C-type La₂O₃, Sn_La, at the 8a Wyckoff position with 6 O nearest neighbours, average distance 2.45 Å by r²SCAN -> distance from the Sn atom to its nearest neighbour, O (charge +1) 2.15 Å, displacement of the Sn atom from the lattice site (charge +1) 0.00 Å, distance from the Sn atom to its nearest neighbour, O (charge -1) 2.20 Å, displacement of the Sn atom from the lattice site (charge -1) 0.29 Å, distance from the Sn atom to its nearest neighbour, O (charge -3) 2.46 Å, displacement of the Sn atom from the lattice site (charge -3) 0.83 Å